Simulation summary

We ran r2SCAN meta-GGA on the Mg3CdZn12S16 (321) surface (I-43m, no. 217) and found that its γ_surf is 0.81 J/m².
We ran r2SCAN meta-GGA on the RuSeS (110) surface (P2_13, no. 198) and found that its γ_surf is 1.42 J/m².
When the (111) surface of HgTeSe2 (C2/m) is calculated with r²SCAN+rVV10, the γ_surf is 0.32 J/m².
When the Ti2Ta3Mo4 (219) surface (I4/mmm, no. 139) is calculated with DFT-LDA, the γ_surf is 3.04 J/m².
When the holmium chromite (100) surface (Pnma, no. 62) is calculated with r²SCAN+U, the γ_surf is 1.84 J/m².
When the (021) surface of YSnGe (Cmcm) is calculated with r2SCAN meta-GGA, the γ_surf is 0.90 J/m².
We ran r2SCAN meta-GGA on the Zr3Sn4Sb2 (201) surface (C2, no. 5) and found that its γ_surf is 0.94 J/m².
We ran r2SCAN meta-GGA on the (110) surface of ScCd8Al7Sb8Te8 (P1) and found that its γ_surf is 0.49 J/m².
When the (211) surface of GdRhTe (Pnma) is calculated with r²SCAN+rVV10, the γ_surf is 0.91 J/m².
When the rubidium lithium molybdate (11-1) surface (Cc, no. 9) is calculated with r²SCAN+rVV10, the γ_surf is 0.43 J/m².
We ran r²SCAN+rVV10 on the (301) surface of Tl9SbTe6 (I4) and found that its γ_surf is 0.37 J/m².
When the Rb4MgF6 (12-32) surface (R-3c, no. 167) is calculated with r²SCAN+rVV10, the γ_surf is 0.46 J/m².